Crystal & Space group & Method & Shear modulus [GPa] & Young's modulus [GPa] \\
\hline
trigonal Sc₅Hg₂B₈ & P3̄m1 & DFT-r2SCAN & 73 & 187 \\